[B3LYP-D4/C-PCM with no outer waters] aqueous [MoF6]⁻, octahedral, doublet: minimum bond length r_min(Mo–F) = 1.885 angstrom, longest Mo–F bond length = 1.914 angstrom